When an O atom (bonded to 2 Ga and 1 Zn; 3.43 Å from the defect) at an O vacancy holding one H (charge +1; as H on metal; the missing O was bonded to 2 In and 1 Ga; nearest metals In at 2.0 Å, In at 2.2 Å, Ga at 2.9 Å, Ga at 3.1 Å and Zn at 3.2 Å) in amorphous InGaZnO4 of low density (5.53 g/cm³) is calculated with r²SCAN (remark: not checked against measurements; a learned potential made the glass; without the cell's charged background, about 0.2 eV higher per unit of positive charge; with the core hole its sign may differ), the O 1s binding energy shift without final-state effects, relative to the O average in the defect-free film is -0.27 eV and the O 1s binding energy shift without final-state effects, relative to the same atom in the absence of the defect is 0.22 eV.